DFT results

1. bare Si(100) in the p(2×2) buckled-dimer reconstruction, surface Si atom (bonded to 3 Si, and to B of the adsorbate; 0.2 Å below the adsorbate-free surface's top heavy atom) beside intact adsorbed BCl3, coverage 0.85 per nm²: r2SCAN on r2SCAN+rVV10 geometries (remark: at best metastable, as a reacted form is lower) ground-state QTAIM charge of Si 0.67 e, Bader charge on Si in the core-hole state, including the charge of the hole -1.16 e